{"compound": "ReAlGe", "space_group": "I4mm", "method": "DFT (r2SCAN)", "mean Bader charge (Re) [e]": -1.71, "mean Bader charge (Al) [e]": 2.06, "mean Bader charge (Ge) [e]": -0.34}
{"compound": "KPbInCl6", "space_group": "P-31c, no. 163", "method": "r²SCAN+rVV10", "energy above hull [meV/atom]": 33, "cohesive energy [eV/atom]": 3.25, "density [g/cm³]": 3.47, "formation energy with spin-orbit coupling [eV/atom]": -1.599}
{"compound": "BaPd8As4", "space_group": "I4/m, no. 87", "method": "DFT (r2SCAN)", "states at the Fermi level [per eV per atom]": 0.41}
{"compound": "CsBiVCl6", "space_group": "P312", "method": "hybrid DFT (HSE06)", "sizes of the largest moments within atomic spheres (V) [μB]": 2.51}
{"compound": "Li2PbTa2O7", "space_group": "I4/mmm, no. 139", "method": "r²SCAN shifted to the HSE06 gap", "refractive index at long wavelengths": 2.15, "electronic permittivity": 4.63, "refractive index at 589 nm": 2.21, "birefringence at long wavelengths": 0.000, "birefringence at 589 nm": 0.008, "Abbe number": 28}
{"compound": "AgZn", "space_group": "I41/amd", "method": "DFT (r2SCAN)", "plasma frequency [eV]": 8.30, "rms Fermi velocity [×10⁵ m/s]": 14.1, "resistivity times mean free path [×10⁻¹⁶ Ω m²]": 10.6, "lowest plasma frequency [eV]": 6.06, "highest plasma frequency [eV]": 9.21, "resistivity times mean free path along best axis [×10⁻¹⁶ Ω m²]": 8.97}
{"compound": "Ca2PdPt", "space_group": "Fm-3m, no. 225", "method": "DFT (r2SCAN)", "colour CIELAB (L*)": 86, "colour CIELAB (a*)": 0.00, "colour CIELAB (b*)": 11, "colour CIELAB (C*)": 11}
{"compound": "SnS", "space_group": "I4/m", "method": "r²SCAN+rVV10", "hole mass (in the ab plane) [m_e]": 0.31, "hole mass (along c) [m_e]": 4.2, "experiment": "SnS (orthorhombic, Pnma): hole mass = 0.2 m_e (single crystal, in the basal plane, infrared free-carrier reflection), hole mass = 0.95 m_e (density-of-states)"}
{"compound": "Mo3FePtN", "space_group": "P2_13, no. 198", "method": "DFT (r2SCAN)", "states at the Fermi level [per eV per atom]": 0.58}
{"compound": "Ag2AlBO4", "space_group": "I-4", "method": "DFT (r2SCAN)", "hole mass (in the ab plane) [m_e]": 4.4, "hole mass (along c) [m_e]": 12}
{"compound": "HgSn2Bi2", "space_group": "P4/mbm, no. 127", "method": "r²SCAN+rVV10", "states at Fermi level with spin-orbit coupling [per eV per atom]": 0.40}
{"compound": "Zr3Ga", "space_group": "Pm-3m, no. 221", "method": "DFT (r2SCAN)", "interband ε2 (3 eV)": 16, "interband ε2 (5 eV)": 6.4}
{"compound": "La4ZnTe3", "space_group": "Cmmm, no. 65", "method": "r²SCAN+rVV10", "electrons per atom (filled shells, La 5d)": 2.3, "band centre from the Fermi level (filled shells, La 5d) [eV]": -2.20, "electrons per atom (filled shells, La 4f)": 0.1, "band centre from the Fermi level (filled shells, La 4f) [eV]": -2.02, "electrons per atom (filled shells, Zn 3d)": 9.9, "band centre from the Fermi level (filled shells, Zn 3d) [eV]": -6.97}
{"compound": "Li2CrCl4", "space_group": "C2/m, no. 12", "method": "r²SCAN+U", "field gradient Vzz (Li) [×10²¹ V/m²]": 0.052, "field gradient's asymmetry (Li)": 0.67, "quadrupole coupling size (Li) [MHz]": 0.051, "highest NQR line (Li) [MHz]": 0.027, "field gradient Vzz (Cr) [×10²¹ V/m²]": -6.25, "field gradient's asymmetry (Cr)": 0.13}
{"compound": "CeBr4", "space_group": "P2/c, no. 13", "method": "r²SCAN+rVV10", "distance to the next valence band [eV]": 0.00}
{"compound": "AuZn6Ga", "space_group": "P-1, no. 2", "method": "DFT (r2SCAN)", "electrons per atom (filled shells, Au 5d)": 9.7, "band centre from the Fermi level (filled shells, Au 5d) [eV]": -5.17, "electrons per atom (filled shells, Zn 3d)": 10, "band centre from the Fermi level (filled shells, Zn 3d) [eV]": -7.81, "electrons per atom (filled shells, Ga 4s)": 1.6, "band centre from the Fermi level (filled shells, Ga 4s) [eV]": -6.76}
{"compound": "Sc3RuRh2Si3", "space_group": "Amm2, no. 38", "method": "DFT (r2SCAN)", "plasma frequency [eV]": 4.50, "rms Fermi velocity [×10⁵ m/s]": 5.86, "resistivity times mean free path [×10⁻¹⁶ Ω m²]": 14.9, "lowest plasma frequency [eV]": 1.63, "highest plasma frequency [eV]": 7.41, "resistivity times mean free path along best axis [×10⁻¹⁶ Ω m²]": 5.73}
{"compound": "AgInSe2", "space_group": "R-3m, no. 166", "method": "HSE06+SOC", "effective density of valence states at 300 K [per cm³]": 1.9e+20}
{"compound": "Ag2BeGeS4", "space_group": "I-4, no. 82", "method": "DFT (r2SCAN)", "bulk modulus [GPa]": 71}
{"compound": "CaFe4(PO4)4", "space_group": "P-1, no. 2", "method": "r²SCAN+U", "electrons per atom (filled shells, Fe 3d)": 5.9, "band centre from the valence band top (filled shells, Fe 3d) [eV]": -5.16, "electrons per atom (filled shells, P 3p)": 1.0, "band centre from the valence band top (filled shells, P 3p) [eV]": -6.72, "electrons per atom (filled shells, O 2p)": 5.1, "band centre from the valence band top (filled shells, O 2p) [eV]": -4.50}
{"compound": "YbTe", "space_group": "Fm-3m", "method": "r²SCAN+rVV10", "bulk over shear modulus": 1.37, "longitudinal sound speed [km/s]": 3.28, "transverse sound speed [km/s]": 1.99, "mean sound speed [km/s]": 2.20, "Debye temperature [K]": 211, "minimum lattice thermal conductivity [W/(m K)]": 0.42}
{"compound": "Tl3NbBr2F6", "space_group": "P-3m1, no. 164", "method": "DFT (r2SCAN)", "electron density of states mass [m_e]": 26, "effective density of conduction states at 300 K [per cm³]": 3.2e+21, "distance to the next conduction band [eV]": 0.00, "hole mass [m_e]": 0.49, "hole density of states mass [m_e]": 0.49, "effective density of valence states at 300 K [per cm³]": 8.6e+18}
{"compound": "Sr4Ag2Au5", "space_group": "P2/m, no. 10", "method": "DFT (r2SCAN)", "absorption of a small sphere in water (400 to 700 nm) [μm²/μm³]": 26, "absorption of a small sphere in water (700 to 1350 nm) [μm²/μm³]": 11}
{"compound": "EuNiH3", "space_group": "Pm-3m, no. 221", "method": "DFT (r2SCAN)", "permittivity at 633 nm (ε1)": 3.0, "permittivity at 633 nm (ε2)": 5.1}